Calculated properties

Calculations on Pd3Cu2Sb (P2/m) with HSE06 yield a density of states within about 0.4 eV of the Fermi level of 0.274 states/eV per atom.